We ran r2SCAN on Be interstitial in a-TiN (relaxed from the largest voids, site-averaged) (remark: a learned potential made the glass) and found that its magnetic moment of Be (at rest) is 0 μB and its distance from Be to its nearest atom (at rest) is 1.64 Å.

We ran r2SCAN on an extra Be atom in amorphous Ru37Ta37N26 (relaxed from the largest voids, mean over sites) (remark: a learned potential made the glass) and found that its magnetic moment of Be (at rest) is 0 μB and its distance from Be to its nearest atom (at rest) is 1.74 Å.

We ran r2SCAN on Be interstitial in a-Ta39Al14N47 (relaxed from the largest voids, site-averaged) (remark: a learned potential made the glass) and found that its magnetic moment of Be (at the easiest hop's saddle) is 0 μB and its distance from Be to its nearest atom (at the easiest hop's saddle) is 1.61 Å.

When Be interstitial in a-NbN (relaxed from the largest voids, site-averaged) is calculated with r2SCAN (remark: a learned potential made the glass), the magnetic moment of Be (at the easiest hop's saddle) is 0 μB and the distance from Be to its nearest atom (at the easiest hop's saddle) is 1.62 Å.